Calculated properties

At the HSE06 level, sodium nickel hydride (Na₂NiH₄) in I4/mmm, tetragonal shows a computed E_gap of 2.8 eV.
According to HSE06, Ag3RhF6 in Fmmm has a computed E_gap of 2.5 eV.
According to HSE06, BaFeF4 in Cmc21 has a computed E_gap of 4.0 eV.
According to HSE06, BaB₂S₄ in R-3c, rhombohedral has a computed E_gap of 3.9 eV.
According to HSE06, aluminum uranium titanium oxide (AlUTiO₆) in P-31c, trigonal has a computed E_gap of 3.5 eV.
At the HSE06 level, NbCu₂EuSr₂O₈ in I4/mcm, tetragonal shows a computed E_gap of 2.6 eV.
At the r²SCAN level, ZrNb2Mn9 in R-3m shows a computed E_gap of 0.0 eV.
According to HSE06, copper chromium tin selenide (CuCrSnSe₄) in Imma, orthorhombic has a computed E_gap of 0.6 eV. Experimentally, CuCrSnSe4 (cubic, Fd-3m) has a band gap of 0.5 eV.